When the band of the bend of OH bonded to Si (mixed with the motion of the slab's own bonds; Si-O stretch of OH bonded to Si; the lower in wavenumber of 2 such; 2 modes per cell) at the reacting site before the step O-HfCl3* + O → O-HfOCl2* + Cl (earlier: HfCl4 binds at O-H and loses Cl as HCl) on hydroxylated α-cristobalite SiO2(101) (single silanols, 4.9 OH/nm²) (lateral cell size 1.6 nm²) is calculated with r2SCAN+rVV10 (remark: such values missed their lab check in r2SCAN+rVV10; less sure, as it couples to atoms that were held), the harmonic wavenumber of the band's lowest mode is 858 cm-1, the harmonic wavenumber of the band's highest mode is 870 cm-1, the harmonic wavenumber (as seen by a field normal to the surface) is 869 cm-1 and the harmonic wavenumber (as seen by a field parallel to the surface) is 859 cm-1.